Within HISS, a near-interface C dangling bond (three C–Si back bonds) in model 3 of polar-face 4H-SiC/SiO2 after F addition (0.9 Å inside 4H-SiC from interface 2, SiO2/4H-SiC on the (000-1) C face) (remark: one site in one model; shallow levels aren't counted; a lower structure may be missing; a nearby site is lower; a lower state of another sort isn't counted; includes a wider rearrangement of the stack) is found to have a favoured charge state with the Fermi energy at the 4H-SiC VBM of 0.00 e and a thermodynamically stable charge state with the Fermi level at the 4H-SiC CBM of -2 e.